First-principles data

reaction Al(Me-amd)* → Al* + Me-amd* on Ru(10-15), Me-amd: N,N'-dimethylacetamidinate
functional: optB88-vdW//rev-vdW-DF2
remark: the same calculation in rev-vdW-DF2 missed its lab check
activation barrier from the adsorbed reactant: 0.30 eV

CHCHCHCH(C)O* dissociation to CHCCHCH(C)O* + H* at the (111) surface of molybdenum
functional: rev-vdW-DF2
remark: this method missed its lab check
activation barrier from the adsorbed reactant: 0.84 eV

CH₃CHC(O)CCHCHC* dissociation to CH₃CC(O)CCHCHC* + H* at the (111) surface of iridium
functional: RPBE//rev-vdW-DF2
activation barrier from the adsorbed reactant: 0.43 eV

Rh(CH₃)(CO)₂* → Rh(CO)₂* + CH₃* on Rh(111)
functional: rev-vdW-DF2
remark: this method missed its lab check
activation barrier from the adsorbed reactant: 0.27 eV